compound & space group & system & functional & remark & result \\
\hline
stannite-type Cu₂HgGeS₄ & - & vanadium dopant on a mercury site, site fraction 1/5 & DFT-HSE06 & - & computed energy gap between occupied and unoccupied states 0.771 eV; net magnetic moment of the simulation cell (spin only) 3 μ_B; largest local magnetic moment (spin contribution) 2.533 μ_B \\
InAl₅P₂Sb₄ & No. 1 & cadmium dopant on an indium site, site fraction 1/4 & WC & - & computed energy gap between occupied and unoccupied states 0.000 eV \\
InGa₆As₆Sb & No. 8 & neutral antisite indium on the gallium sublattice (site 1 of 6), supercell of 42 atoms & HSEsol & doubtful: the k-mesh, or the interpolation on it, may be too coarse & computed energy gap between occupied and unoccupied states 0.041 eV \\
copper(II) metasilicate & No. 51 & - & LC-ωPBE & not the ground state & computed energy gap between occupied and unoccupied states 8.994 eV; largest local magnetic moment (spin contribution) 0.770 μ_B \\
CsKMgPb & No. 6 & - & DFT (LDA) & - & computed energy gap between occupied and unoccupied states 0.000 eV \\
AuAg5Te8 & I-4 & neutral Au interstitial, 28-atom cell & DFT-HSE06 & - & computed energy gap between occupied and unoccupied states 0.000 eV \\
Pt₇SbS₈ & No. 5 & closely spaced dopants & DFT-PBEsol & - & computed energy gap between occupied and unoccupied states 0.000 eV \\
hafnium trisulphide & No. 11 & cobalt dopant on a hafnium site, site fraction 1/8 & CAM-B3LYP & - & computed energy gap between occupied and unoccupied states 2.656 eV; net magnetic moment of the simulation cell (spin only) 1 μ_B; largest local magnetic moment (spin contribution) 2.227 μ_B \\